Within PBEsol, the (001) surface of PdCu2 in #139 (4.5 Å film) (remark: doubtful) is found to have a work function Φ of 4.6 eV.
The neutral sulfur vacancy (V_{S}) in La3SeS2 in #164 (24-atom cell) was studied in TM, where its N(E) within ~0.4 eV of EF equals 0.605 states/eV per atom.
Within PBEsol, the neutral strontium vacancy (V_{Sr}) in rock-salt strontium sulfide (32-atom cell) (remark: doubtful: the moment doesn't fit the electron count, so bands are partly filled on this k-mesh) is found to have a total magnetization of the cell of 1.768 μB and a largest on-site spin moment of 0.184 μB.
Within PBEsol, Ga substituting for Sn (8-fold site) in Rh5Sn3 in Cmmm (1 in 12) is found to have a N(E) within ~0.4 eV of EF of 0.583 states/eV per atom.
Within HSE06, substitutional silver (Ag_{Fe}) in fcc iron in #225 (1 in 27) is found to have a substitution energy of 1.0 eV.
The (0001) surface of RhZn2Ga in #194 (4.0 Å film) was studied in LDA (remark: doubtful), where its N(E) within ~0.2 eV of EF equals 0.550 states/eV per atom.
Within r²SCAN, the (10-10) surface of Y3PdZn3Si2 in #189 (5.9 Å film) is found to have a work function Φ of 3.1 eV.
The (001) surface of Nb6Mn5Ru in #71 (12.9 Å film) was studied in HISS, where its calculated electronic band gap equals 0.0 eV.